Calculated properties

* defect complex V_O + 2 F near the heterointerface of an amorphous Al<sub>2</sub>O<sub>3</sub> film on amorphous SiO<sub>2</sub>, 1.7 Å into the amorphous SiO2 from interface 1: HSE06 (remark: one site in one model; its depth differs with its charge) total spin magnetic moment (q = +2) 0.00 μB
* lithium interstitial near the heterointerface of an amorphous HfO<sub>2</sub> film on amorphous InGaZn<sub>4</sub>O<sub>7</sub>, 1.6 Å into the amorphous InGaZn4O7 from interface 2, bonded to 4 O + 1 Zn at charge +1: HSE06 (remark: one site in one model) total spin magnetic moment (q = +1) 0.00 μB, nearest-neighbour distance of the Li atom (Li–O), q = +1 1.829 Å, IAO charge on the lithium atom (q = +1) 0.69 e
* oxygen interstitial near the heterointerface of an amorphous HfO<sub>2</sub> film on amorphous In<sub>2</sub>O<sub>3</sub>, 3.0 Å into the amorphous HfO2 from interface 2, bonded to 3 Hf + 1 O at charge 0, bonded to 3 Hf at charge -2: HSE06 (remark: one site in one model) total spin magnetic moment (q = -2) 0.00 μB, nearest-neighbour distance of the O atom (O–Hf), q = -2 2.068 Å, IAO charge on the oxygen atom (q = -2) -0.78 e
* near-interface V_O for SiO<sub>2</sub> on polar 4H-SiC faces, model 3, 3.8 Å into the amorphous SiO2 from interface 1, the Si face, (0001), of 4H-SiC against SiO2, at a site bonded to 2 Si: HSE06 (remark: one site in one model; the carrier is trapped on other atoms nearby; its rebonding leaves an atom further out short of a bond) total spin magnetic moment (q = +1) 1 μB, nearest Si–Si spacing across the vacancy for q = +1 5.28 Å, maximum Hirshfeld spin moment on a single atom (Si), charge state +1 0.58 μB
* extra Rh atom in amorphous SiOₓ with x = 1.5, charge 0, mean over cells' lowest sites: r²SCAN (remark: the glass is a bond-switching model) net spin magnetization 1 μB
* a Si vacancy with added 4 H near the interface of pseudomorphic Si0.5Ge0.5 on Si(001), 3.4 Å into the Si from interface 1: HSE06 (remark: one site in one model) total spin magnetic moment (q = 0) 0.00 μB
* an O vacancy with added N near the interface of amorphous SiO2 on β-Ga2O3(-201), 1.0 Å into the β-Ga2O3 from interface 1: HSE06 (remark: one site in one model) total spin magnetic moment (q = +2) 1 μB, nearest-neighbour distance of the N atom (N–O), q = +2 1.310 Å, IAO charge on the nitrogen atom (q = +2) -0.26 e, maximum Hirshfeld spin moment on a single atom (N), charge state +2 0.54 μB
* O on the N site near the interface of SiO<sub>2</sub> on Si<sub>3</sub>N<sub>4</sub>, 0.5 Å into the amorphous Si3N4 from interface 2, at a site bonded to 3 Si: HSE06 (remark: one site in one model) total spin magnetic moment (q = +1) 0.00 μB, nearest-neighbour distance of the O atom (O–Si), q = +1 1.643 Å, IAO charge on the oxygen atom (q = +1) -0.89 e
* oxygen interstitial near the heterointerface of an amorphous Hf<sub>0.5</sub>Zr<sub>0.5</sub>O<sub>2</sub> film on amorphous SiO<sub>2</sub>, 5.8 Å into the amorphous Hf0.5Zr0.5O2 from interface 2, bonded to 2 O at charge +2, bonded to 1 Hf + 2 Zr at charge -2: HSE06 (remark: one site in one model; the defect moves or rebonds away from this site; its depth differs with its charge) total spin magnetic moment (q = -2) 0.00 μB, nearest-neighbour distance of the O atom (O–Zr), q = -2 1.961 Å, IAO charge on the oxygen atom (q = -2) -0.77 e
* substitutional S on the O site near the interface of amorphous HfO<sub>2</sub> on monolayer WS<sub>2</sub>, 0.7 Å into the amorphous HfO2 from interface 1, at a site bonded to 2 Hf: HSE06+D3(BJ) (remark: one site in one model) total spin magnetic moment (q = +2) 0.00 μB, nearest-neighbour distance of the S atom (S–O), q = +2 1.808 Å, IAO charge on the sulfur atom (q = +2) -0.04 e
* defect complex V_O + 2 H near the heterointerface of an amorphous La<sub>2</sub>O<sub>3</sub> film on amorphous SiO<sub>2</sub>, 1.8 Å into the amorphous La2O3 from interface 1: HSE06 (remark: one site in one model; the passivant doesn't stay bonded at the defect; the defect moves or rebonds away from this site; its depth differs with its charge) total spin magnetic moment (q = +4) 0.00 μB
* Si vacancy with added 4 H near the interface of HfSiO<sub>4</sub> on Si(001), 3.1 Å into the Si from interface 1, the upper (001) face of Si against HfSiO4: HSE06 (remark: one site in one model) total spin magnetic moment (q = 0) 0.00 μB
* interstitial N near the interface of amorphous Al2O3 on amorphous InGa3Zn2O8, 0.7 Å into the amorphous InGa3Zn2O8 from interface 2, bonded to 1 In + 2 O at charge +3, bonded to 1 Ga + 1 O + 2 Zn at charge -1: HSE06 (remark: one site in one model) total spin magnetic moment (q = +3) 0.00 μB, nearest-neighbour distance of the N atom (N–O), q = +3 1.177 Å, IAO charge on the nitrogen atom (q = +3) 0.36 e
* normal As–As bond plus one extra S atom near the interface of Al<sub>2</sub>O<sub>3</sub> with As-terminated In<sub>0.5</sub>Ga<sub>0.5</sub>As(001), 1.2 Å into the In0.5Ga0.5As from interface 1, the upper As-terminated (001) face of In0.5Ga0.5As against Al2O3: HSE06 (remark: one site in one model) total spin magnetic moment (q = -2) 0.00 μB, nearest-neighbour distance of the S atom (S–As), q = -2 2.249 Å, IAO charge on the sulfur atom (q = -2) -0.32 e
* Ga adatom on free-standing monolayer 2H-MoTe<sub>2</sub>: HSE06 (remark: may be a broken-symmetry spin state; such sites, shapes and spins missed their lab check) overall spin moment when the charge is 0 1 μB
* oxygen-vacancy–hydrogen complex near the interface of amorphous-HfO<sub>2</sub>-capped monolayer MoS<sub>2</sub>, 1.1 Å into the amorphous HfO2 from interface 1: HSE06+D3(BJ) (remark: one site in one model; its depth differs with its charge) total spin magnetic moment (q = -1) 2 μB, nearest-neighbour distance of the H atom (H–Mo), q = -1 1.982 Å, IAO charge on the hydrogen atom (q = -1) -0.18 e, maximum Hirshfeld spin moment on a single atom (Mo), charge state -1 0.69 μB
* V_O–2H complex near the interface of SiO<sub>2</sub> on the polar GaN faces, 2.5 Å into the amorphous SiO2 from interface 1, the Ga face, (0001), of GaN against SiO2: HSE06 (remark: one site in one model; the defect moves or rebonds away from this site) total spin magnetic moment (q = +2) 0.00 μB
* V_O + S near the interface of a-HfO<sub>2</sub> on a-Al<sub>2</sub>O<sub>3</sub>, 0.1 Å into the amorphous Al2O3 from interface 1: HSE06 (remark: one site in one model; the passivant doesn't stay bonded at the defect; its depth differs with its charge) total spin magnetic moment (q = +6) 0.00 μB, nearest-neighbour distance of the S atom (S–O), q = +6 1.490 Å, IAO charge on the sulfur atom (q = +6) 1.70 e
* interstitial O near the HfO<sub>2</sub>/Si(001) interface, 0.7 Å into the Si from interface 1, the upper (001) face of Si against HfO2, bonded to 2 Si at charge 0, bonded to 1 Hf + 2 Si at charge -2: HSE06 (remark: one site in one model) total spin magnetic moment (q = -2) 0.00 μB, nearest-neighbour distance of the O atom (O–Si), q = -2 1.659 Å, IAO charge on the oxygen atom (q = -2) -0.89 e
* oxygen interstitial near the heterointerface of an amorphous ZrO<sub>2</sub> film on amorphous Al<sub>2</sub>O<sub>3</sub>, 2.7 Å into the amorphous Al2O3 from interface 1, bonded to 1 Al + 1 O at charge +2, bonded to 2 Al + 1 Zr at charge -2: HSE06 (remark: one site in one model) total spin magnetic moment (q = +2) 0.00 μB, minimum bond length at the O atom (O–O bond), charge state +2 1.437 Å, IAO charge on the oxygen atom (q = +2) -0.44 e
* V_O–NH complex near the a-HfO<sub>2</sub>/monolayer WSe<sub>2</sub> interface, 2.0 Å into the amorphous HfO2 from interface 1: HSE06+D3(BJ) (remark: one site in one model) total spin magnetic moment (q = 0) 0.00 μB
* interstitial O atom near the interface of Al<sub>2</sub>O<sub>3</sub> with Al<sub>0.25</sub>Ga<sub>0.75</sub>N(0001), 5.9 Å into the Al0.25Ga0.75N from interface 1, the Ga face, (0001), of Al0.25Ga0.75N against Al2O3, bonded to 1 Al + 3 Ga at charge +2, bonded to 1 Al + 2 Ga at charge -2: HSE06 (remark: one site in one model; the defect moves or rebonds away from this site) total spin magnetic moment (q = +2) 2 μB, nearest-neighbour distance of the O atom (O–Al), q = +2 1.898 Å, IAO charge on the oxygen atom (q = +2) -0.74 e, maximum Hirshfeld spin moment on a single atom (N), charge state +2 0.79 μB
* interstitial H near the interface of ZrO2/SiO2 on Si(001), 2.1 Å into the amorphous SiO2 from interface 2, the first interface of SiO2 with ZrO2, bonded to 1 O at charge +1, bonded to 1 Zr at charge -1: HSE06 (remark: one site in one model) total spin magnetic moment (q = 0) 1 μB, IAO charge on the hydrogen atom (q = 0) 0.01 e, maximum Hirshfeld spin moment on a single atom (H), charge state 0 0.78 μB
* O vacancy near the interface of Hf<sub>0.5</sub>Zr<sub>0.5</sub>O<sub>2</sub>/SiO<sub>2</sub> on the (001) surface of Si, 0.2 Å into the Si from interface 4, the lower (001) face of Si against SiO2, at a site bonded to 2 Si: HSE06 (remark: one site in one model) total spin magnetic moment (q = 0) 0.00 μB, nearest Si–Si spacing across the vacancy for q = 0 2.54 Å
* sulfur-vacancy–hydrogen complex near the interface of amorphous-SiO<sub>2</sub>-capped monolayer MoS<sub>2</sub>, 1.5 Å into the monolayer MoS2 from interface 1: HSE06+D3(BJ) (remark: one site in one model) total spin magnetic moment (q = -2) 1 μB, nearest-neighbour distance of the H atom (H–Mo), q = -2 1.889 Å, IAO charge on the hydrogen atom (q = -2) -0.18 e, maximum Hirshfeld spin moment on a single atom (Mo), charge state -2 0.67 μB
* near-interface O vacancy with added NH, for a-Al<sub>2</sub>O<sub>3</sub> on a-InGaZnO<sub>4</sub>, 0.7 Å into the amorphous InGaZnO4 from interface 2: HSE06 (remark: one site in one model; the passivant doesn't stay bonded at the defect) total spin magnetic moment (q = +6) 0.00 μB
* oxygen-vacancy–chlorine complex near the interface of amorphous-Al<sub>2</sub>O<sub>3</sub>-capped monolayer MoS<sub>2</sub>, 1.5 Å into the amorphous Al2O3 from interface 1: HSE06+D3(BJ) (remark: one site in one model) total spin magnetic moment (q = +1) 0.00 μB, nearest-neighbour distance of the Cl atom (Cl–Al), q = +1 2.241 Å, IAO charge on the chlorine atom (q = +1) -0.20 e
* an O vacancy with added F near the interface of monoclinic HfO2(001) on amorphous SiO2, 6.2 Å into the amorphous SiO2 from interface 1: HSE06 (remark: one site in one model) total spin magnetic moment (q = 0) 1 μB, nearest-neighbour distance of the F atom (F–Si), q = 0 1.576 Å, IAO charge on the fluorine atom (q = 0) -0.54 e, maximum Hirshfeld spin moment on a single atom (Si), charge state 0 0.68 μB
* a Si vacancy near the interface of Si3N4 on Si(001), 9.3 Å into the Si from interface 1, at a site bonded to 4 Si: HSE06 (remark: one site in one model; the defect moves or rebonds away from this site) total spin magnetic moment (q = -1) 1 μB, nearest Si–Si spacing across the vacancy for q = -1 2.41 Å, maximum Hirshfeld spin moment on a single atom (Si), charge state -1 0.43 μB
* Sn on Zn's site with added H near the interface of amorphous Al2O3 on ZnO(11-20), 2.3 Å into the ZnO from interface 1: HSE06 (remark: one site in one model) total spin magnetic moment (q = +3) 0.00 μB
* S on N's site with added H near the interface of Si3N4 on the polar faces of GaN, 3.9 Å into the GaN from interface 1, the Ga face, (0001), of GaN against Si3N4: HSE06 (remark: one site in one model) total spin magnetic moment (q = +2) 0.00 μB
* interstitial H atom near the interface of Al<sub>2</sub>SiO<sub>5</sub> with GaN(0001), 5.1 Å into the GaN from interface 2, the N face, (000-1), of GaN against Al2SiO5, bonded to 1 N at charge +1, bonded to 3 Ga at charge -1: HSE06 (remark: one site in one model) total spin magnetic moment (q = +1) 0.00 μB, nearest-neighbour distance of the H atom (H–N), q = +1 1.005 Å, IAO charge on the hydrogen atom (q = +1) 0.25 e